When the reaction MoH2Cp2* + O* → MoH2(Cp)* + cyclo[CH(O)CHCHCHCH]* on Mo(110) precovered with 6.8 O per nm² (1.75 nm² cell) is calculated with optB88-vdW//rev-vdW-DF2 (remark: the same calculation in rev-vdW-DF2 missed its lab check on clean surfaces' barriers; the saddle has no imaginary mode on a rigid slab; the barrier may be too low, as DFT didn't follow the whole path; DFT didn't follow the whole path), the activation barrier from the separately adsorbed reactants is 1.40 eV.
When the reaction (MeCp)* + O* → cyclo[C(CH2)CHCHCHCH]* + OH* on Ir(111) is calculated with rev-vdW-DF2 (remark: this method missed its lab check; the barrier may be too low, as DFT didn't follow the whole path), the activation barrier from the separately adsorbed reactants is 1.10 eV.
When the elementary step cyclo[C(C)CHCHC(CC)CHCH]* + O* -> cyclo[C(C)CCHC(CC)CHCH]* + OH* on the Ru(0001) surface is calculated with RPBE//rev-vdW-DF2 (remark: the barrier may be too low, as DFT didn't follow the whole path), the activation barrier from the separately adsorbed reactants is 1.98 eV.
When H* + BF* → B* + HF* on Rh(211) is calculated with r²SCAN+rVV10//rev-vdW-DF2 (remark: the same calculation in rev-vdW-DF2 missed its lab check; the slab's lower magnetic state isn't used), the activation barrier from the separately adsorbed reactants is 2.03 eV.
When the reaction of adsorbed Al(CH3)2 with adsorbed TiBr4 to give adsorbed Al(CH3)2Br and adsorbed TiBr3 on Al-terminated γ-TiAl(110) is calculated with r²SCAN+rVV10//rev-vdW-DF2 (remark: the same calculation in rev-vdW-DF2 missed its lab check; the energy of spin polarization is rev-vdW-DF2's; a lower minimum lies just before the saddle; the slab's lower magnetic state isn't used), the activation barrier from the separately adsorbed reactants is 0.01 eV.
We ran rev-vdW-DF2 on the reaction RuCl(CO)3* + AlH3Cl* → RuHCl(CO)3* + AlH2Cl* on Al-terminated RuAl(100) (remark: this method missed its lab check; only an estimate, as no saddle converged) and found that its activation barrier from the separately adsorbed reactants is 1.14 eV.
We ran RPBE//rev-vdW-DF2 on the reaction Al(CH3CH(CH2)CH3)3Cl* + CoCl* → Al(CH3CH(CH2)CH3)2Cl* + Co(CH3CH(CH2)CH3)Cl* on Al/Co-terminated CoAl(110) (remark: the program warned about an electronic state; may include the slab's own magnetism; further bonds break past the saddle) and found that its activation barrier from the separately adsorbed reactants is 0.74 eV.
When the reaction TiCl4* + SiCl3* → TiCl3* + SiCl4* on Si-terminated C49-TiSi2(021) (axes a < c < b) is calculated with rev-vdW-DF2 (remark: this method missed its lab check; the path may rise further; only an estimate, as no saddle converged; further bonds break past the saddle), the activation barrier from the separately adsorbed reactants is 0.02 eV.